Computed values

G0W0@ωB97X-D3(BJ)//ωB97X-D3(BJ) predicts that gaseous Cu(nacnac)(NCMe) (name: (acetonitrile)(N,N'-dimethyl-2,4-pentanediiminato)copper) (remark: not checked against measurements) has a binding energy of occupied level 19 (counted from the highest, with levels of like energy grouped) of 15.0 eV, a binding energy of occupied level 20 (counted from the highest, with levels of like energy grouped) of 15.5 eV, a binding energy of occupied level 21 (counted from the highest, with levels of like energy grouped) of 15.9 eV, a binding energy of occupied level 22 (counted from the highest, with levels of like energy grouped) of 15.9 eV, a binding energy of occupied level 23 (counted from the highest, with levels of like energy grouped) of 16.7 eV and a binding energy of occupied level 24 (counted from the highest, with levels of like energy grouped) of 17.3 eV. r2SCAN on r2SCAN+rVV10 geometries gives the reaction Si-O + HCl → Si-Cl + H-O of one molecule with one Si-O bond in BSG (Si30B8O72, B:Si = 4:15) (lowest found in a search over such bonds) (remark: the same calculation in r2SCAN+rVV10 missed its lab check on reaction energies; the glass is a bond-switching model) a reaction energy (from the free gas and the empty glass, negative if favourable) of -0.10 eV. r2SCAN-D4//ωB97X-D3(BJ) gives the gas-phase proton-transfer reaction Mo(NH2)2F4 + NH3 → Mo(NH2)3F3 + HF (remark: the same calculation in ωB97M-V missed its lab check on transition metals' reaction enthalpies) a reaction enthalpy at 298 K of 43.3 kJ/mol. harmonic transition-state theory on optB88-vdW//rev-vdW-DF2 gives the surface reaction Ru(cyclo[CCHCHCHCH])(C2H5)(CO)2_ads → Ru(C2H5)(CO)2_ads + cyclo[CCHCHCHCH]_ads on Ru(10-11) (remark: the same calculation in rev-vdW-DF2 missed its lab check on barriers) a log10 of the backward rate constant in s⁻¹ (300 °C, per site at unit coverages) of 7.6. LAK on r2SCAN geometries predicts that an O atom (bonded to 2 Ga and 1 Zn; 3.43 Å from the defect) at an O vacancy holding two H (charge +2; as one H on metal and a hydroxyl; the missing O was bonded to 2 Ga and 1 Zn; nearest metals Ga at 1.8 Å, Ga at 2.1 Å, Zn at 2.5 Å, Ga at 2.9 Å and Ga at 3.1 Å) in amorphous Ga-Zn oxide (Ga:Zn = 5:1) (remark: such values missed their lab check; a learned potential made the glass) has a quadrupole coupling C_Q of ¹⁷O of -5.29 MHz. hybrid DFT (HSE06) predicts that a C dangling bond (backed by three Si, a C adatom over a second-layer C) near the interface of SiO2 on the polar faces of 4H-SiC (0.5 Å into the amorphous SiO2 from interface 1, the Si face, (0001), of 4H-SiC against SiO2, total charge +1, reaction: among the atoms of C-H + H on an anion, a step that breaks C-H and C-H and forms C-C, Si-C and H-H) (remark: one path at one site in one model; this method missed its lab check) has an energy of the initial state relative to the neutral dangling bond alone, H2 in the gas and a hole at the valence edge of 4H-SiC of -4.53 eV and an energy of the final state relative to the neutral dangling bond alone, H2 in the gas and a hole at the valence edge of 4H-SiC of -2.43 eV. r2SCAN+rVV10 gives wurtzite GaN with Mg on 16.7% of the cation sites and Sn on 16.7% of the cation sites (stress-free, one quasi-random Ga32Mg8Sn8N48 cell) an effective coordination number of N of 3.9 and a mean bond length of N of 1.984 Å. DFT (r2SCAN) gives Mn-doped GaAs (F-43m, 6.9×10²⁰ cm⁻³, 3.12% of Ga sites substituted) (periodic array of neutral dopants, at the undoped r2SCAN lattice, a competing form, site symmetry -43m) (remark: not checked against measurements) an energy relative to the preferred form with site symmetry -43m of 1.65 eV, a mean nearest-neighbor distance of Mn of 2.326 Å and a displacement of Mn from the lattice site of 0.00 Å. HSE06 on r2SCAN geometries gives an O atom (neighbours In at 2.15 Å (which has 6 O), In at 2.17 Å (4 O), In at 2.18 Å (6 O), In at 2.24 Å (5 O); 2.6 Å from the defect) at an O vacancy with one H 2.1 Å away (charge -1; as H on metal; the missing O was bonded to 3 In; the metals nearest to the vacant site are In at 1.6 Å, In at 1.8 Å, In at 2.1 Å, In at 3.6 Å and In at 3.8 Å) in amorphous In2O3 (a-In2O3) (remark: such values missed their lab check; a learned potential made the glass; it may ionize in a larger cell; metals trap two of the electrons, and in HSE06 such forms are almost never as stable as charge +1) a quadrupole coupling C_Q of ¹⁷O of 2.17 MHz and a field-gradient asymmetry η of 0.73. r2SCAN+rVV10 predicts that a substrate-free HfO2 film with a thickness of 5 cation layers, cut parallel to the (111) plane of the polar Pca21 crystal (polar axis c, with 4 × (O replaced by NH) on each face per 45 Å² cell) (remark: not checked against measurements; sensitive to the arrangement of H; the k-mesh can miss a band edge) has an electron affinity (from the bulk band edge, polarization's negative face) of 1.23 eV. DD-r2SCAN predicts that the V_Si–P_Si pair in low quartz (SiO2) (net spin 2 μB at charge +1 and 1 μB at charge 0) has a mass-weighted displacement ΔQ between the charge states (+1/0) of 8.49 amu^½ Å and a largest displacement of an atom between the charge states (+1/0) of 1.21 Å. hybrid DFT (HSE06) predicts that the B_Si–B_C pair in beta-SiC (3C polytype, charge -1, spin 1/2, about C3v symmetry, nucleus: C with 4 Si at 1.88 to 1.90 Å, 6.09 Å from the atom with the most spin, mean of 3 alike) has a principal ¹³C hyperfine value (smallest in size) of 4.84 MHz, a principal ¹³C hyperfine value (middle in size) of 4.88 MHz, a principal ¹³C hyperfine value (largest in size) of 8.51 MHz and a core-polarization part of the isotropic ¹³C hyperfine coupling of -1.16 MHz. ωB97X-D3(BJ) predicts that the gas-phase oxidative addition Rh(hfac)(CO)2 + Si2H6 -> Rh(SiH3)2(hfac)(CO)2 (hfac = hexafluoroacetylacetonate) (hfac: hexafluoroacetylacetonate) has a reaction entropy at 298 K and 1 bar of -165.1 J/(mol K) and a zero-point contribution to the reaction enthalpy of 5.2 kJ/mol. transition-state theory with Eckart tunneling on PBE0-D3(BJ)//ωB97X-D3(BJ) predicts that the gas-phase reaction Hf(CH3)2Cp2 + HOSiH2OSiH2OH → Hf(OSiH2OSiH2OH)(CH3)Cp2 + CH4 (path: direct proton transfer from the second OH; second reactant: a molecular model of a pair of neighbouring silanols; surface modeled: silica) (remark: not checked against measurements) has a log10 of the rate constant in cm³ molecule⁻¹ s⁻¹ (100 °C, high-pressure limit) of -18.3, a log10 of the rate constant in cm³ molecule⁻¹ s⁻¹ (200 °C, high-pressure limit) of -18.2, a log10 of the rate constant in cm³ molecule⁻¹ s⁻¹ (300 °C, high-pressure limit) of -18.1 and a log10 of the rate constant in cm³ molecule⁻¹ s⁻¹ (400 °C, high-pressure limit) of -18.0. rev-vdW-DF2 predicts that H at the transition state for diffusion into the ferromagnetic Ni(111) surface (the most weakly bound atom of an adsorbed layer of 10.5 H atoms/nm² (5 per cell), with the others left on the surface, between its most stable site on the surface and that up to 2.15 Å deep) has a height of H above the clean surface's top atoms of -0.06 Å, a distance from H to the nearest Ni of 1.52 Å, a distance from H to the nearest H of 1.97 Å, a distance from H to the nearest other H of the layer of 1.97 Å, a Bader charge of H of -0.20 e and a change in the slab's magnetic moment of -2.4 μB. HSE06 ΔSCF on r2SCAN geometries gives interstitial Ni in wurtzite GaN [P63mc] (charge 0, atom: N with 1 Ni at 1.87 Å and 3 Ga at 1.88 to 1.96 Å, 1.9 Å from the defect) (remark: such values missed their lab check) a core-level N 1s binding-energy shift (relative to the perfect crystal) of -0.50 eV. harmonic transition-state theory on RPBE//rev-vdW-DF2 gives the elementary step CCC* → C2* + C* on the Al/Cu-terminated (101) surface of θ-CuAl2 (remark: the surface itself rearranges) a log10 of the forward rate constant in s⁻¹ (200 °C) of -3.0, a log10 of the forward rate constant in s⁻¹ (300 °C) of -0.2, a log10 of the forward rate constant in s⁻¹ (400 °C) of 1.8 and a log10 of the backward rate constant in s⁻¹ (300 °C, per site at unit coverages) of 5.7. harmonic transition-state theory on RPBE//rev-vdW-DF2 gives the decomposition of HCHO* to HCO* + H* over Ir(111) in the presence of coadsorbed cyclopentadienyl (Cp) at 1.9 nm⁻² (1.61 nm² cell) (remark: the layer has a lower arrangement that the search missed; any barrier to entering the layer is left out; the saddle is mainly another motion than the bond's breaking) a log10 of the reaction probability per collision from the gas (300 °C, if the layer doesn't block it) of -4.2. DFT (r2SCAN) gives interstitial oxygen near the interface between amorphous HfO2 and the underlying amorphous InGaZnO4 (0.7 Å into the amorphous InGaZnO4 from interface 2, bonded to 1 Hf + 1 In + 1 O at charge +1, bonded to 2 Hf + 1 In at charge -2) (remark: one site in one model; one charge is only metastable; the glass itself may hold the carrier; the same calculation in HSE06 missed its lab check) a transition level above valence band of amorphous InGaZnO4 (0/-1) of 1.77 eV. HSE06 on r2SCAN+rVV10 geometries predicts that Pca2₁ Hf0.5Zr0.5O2 ((101) film at -2% biaxial strain, one quasi-random Hf16Zr16O64 cell, lowest unconstrained path found for polarization reversal in 32 formula units) has a computed band gap (at the transition state) of 5.82 eV. DFT (r2SCAN) predicts that Cd on Ti's site in tetragonal SrTiO3 [I4/mcm] (charge -2) (remark: such values missed their lab check) has an initial-state O 1s binding-energy shift from the perfect crystal (mean over 6 atoms 2.2 Å from the defect's centre) of -0.17 eV. rev-vdW-DF2 gives S_Ta defect at a depth of 0.9 Å in N-terminated ε-TaN(10-11) (S relaxes off the site) (remark: metastable, as the impurity lies over 1 eV lower away from the site) a height of S above the clean surface's top atoms of -0.15 Å, a displacement of S from the lattice site of 1.48 Å, a distance from S to the nearest N of 1.78 Å, a distance from S to the nearest Ta of 2.51 Å, a Bader charge of S of -0.19 e and a largest displacement of a host atom of 1.14 Å. r2SCAN on HSE06 geometries gives the Ti_Mg–F_O pair in B1 MgO (charge +1, spin 1, about C4v symmetry, nucleus: Ti with 5 O at 2.13 to 2.16 Å and 1 F at 2.24 Å, part of the defect and with the most spin) a net spin on the atom (in its Voronoi cell) of 1.671 electrons. binary-encounter-Bethe (BEB) theory on G0W0 levels//ωB97X-D3(BJ) predicts that gaseous SnCl3(NiPr2) (name: trichloro(diisopropylamido)tin) (remark: not checked against measurements) has an electron-impact ionization rate coefficient (Maxwellian electrons, kT = 2 eV) of 6.2e-16 m³/s, an electron-impact ionization rate coefficient (Maxwellian electrons, kT = 3 eV) of 5.7e-15 m³/s, an electron-impact ionization rate coefficient (Maxwellian electrons, kT = 5 eV) of 4.1e-14 m³/s and an electron-impact ionization rate coefficient (Maxwellian electrons, kT = 10 eV) of 2.3e-13 m³/s. DD-PBE0 on HSE06 geometries gives the V_O–Zr_La pair in A-La2O3 (charge +2, spin 1/2, on the O site with 4 La at a mean 2.39 Å, about C3v symmetry, nucleus: La with 7 O at 2.37 to 2.72 Å, 3.92 Å from the atom with the most spin, mean of 3 alike) a net spin on the atom (in its Voronoi cell) of 0.001 electrons. ωB97X-D3(BJ) predicts that gaseous MnCp(CO)(PF3)⁺ (quartet, cation of: carbonyl(cyclopentadienyl)(trifluorophosphine)manganese) (remark: a ground state's spin is unsure) has a shortest Mn-C distance (center to ligand) of 1.967 Å, a longest Mn-C distance (center to ligand) of 2.214 Å, a Mn-P distance of 2.289 Å, a C-Mn-Cp angle of 132 degrees, a C-Mn-P angle of 99 degrees and a Cp-Mn-P angle of 129 degrees. r2SCAN on r2SCAN+rVV10 geometries gives the reaction Si-O + NH3 → Si-NH2 + H-O of one molecule with one Si-O bond in amorphous Y2Si2O7 (at one 1.61 Å bond picked for a low transition state, with the attacked Si bonded to 4 O, and the leaving O to 1 Si and 2 Y at angles of 88° and 141° to the bond) (remark: the same calculation in r2SCAN+rVV10 missed its lab check on reaction energies; a learned potential made the glass; other bonds change too; the search is unsure in glasses with a metal; the attacked bond doesn't fully break) a reaction energy (from the free gas and the empty glass, negative if favourable) of 0.37 eV. BEEF-vdW on rev-vdW-DF2 geometries gives an ordered monolayer of the thiol C7H8S (R-SH → RS* + ½ H2, R = benzyl) on clean Ta(110) (4.35 molecules per nm², 2 per cell) (remark: not checked against measurements) a work function of the uncoated surface of 5.01 eV. hybrid DFT (HSE06) predicts that an O vacancy with added 2 H near the interface of orthorhombic HfO2(100) on amorphous SiO2 (0.3 Å into the orthorhombic HfO2 from interface 1) (remark: one site in one model; not checked against measurements) has a binding energy (positive if bound) relative to 2 separate atoms of interstitial H 6.4 Å into the amorphous SiO2 (Fermi level at the CBM of orthorhombic HfO2) of -1.58 eV. ωB97M-V//r2SCAN+rVV10 predicts that the reaction Zr(OCH3)2* + F* + CH3OH(g) → Zr(OCH3)3* + HF(g) at a top Zr atom (originally bonded to 6 F; already out on the surface, 6.4 Å from its lattice site) on fluorinated m-ZrO2(-111), F areal density 18.0 × 10¹⁴ cm⁻² (in a rebuilt form of the surface, 1.33 nm² cell) (remark: not checked against measurements; includes a rearrangement of the surface; the surface has many rebuilt forms, and lower ones may exist; the surface is metastable, as it has a lower form) has a reaction energy of the ligand's uptake of 0.22 eV. ωB97X-D3(BJ) predicts that an intermediate of the gas-phase ligand exchange Ta(CH3)3Cl2 + Zn(C2H5)2 → Ta(C2H5)(CH3)2Cl2 + Zn(C2H5)(CH3) (singlet, with both the old and the new bonds, off the path) has a Zn-C distance (bond that the reaction forms) of 2.23 Å and a Zn-C Mayer bond order (bond that the reaction forms) of 0.35. DFT (r2SCAN) predicts that P on S's site at the S core of the 30° Shockley partial in ZnS [F-43m] (Burgers vector 1/6⟨112⟩, line along ⟨110⟩, glide plane (111), core structure: glide set, unreconstructed, one defect per 15.2 Å of line) (remark: not checked against measurements) has a transition level above the bulk valence band (0/-1, in the bulk) of 0.46 eV.